First-principles data

We ran r2SCAN+rVV10 on a CuInP2S6-type monolayer of AgAlP2Se6 (relaxed from a polar start, dipole pointing up) (remark: not checked against measurements; it has no polar well) and found that its separation of the two outermost atomic planes is 3.40 Å and its ΔV (vacuum above minus vacuum below) is 0.001 V.
We ran r2SCAN+rVV10 on a CuInP₂S₆-type monolayer of CuYP₂Se₆ (P↑, relaxed from a polar initial configuration) (remark: not checked against measurements; another form is lower than the polar one) and found that its separation of the two outermost atomic planes is 3.54 Å, its out-of-plane 2D polarization (positive upward) is 3.35 pC/m and its ΔV (vacuum above minus vacuum below) is 0.378 V.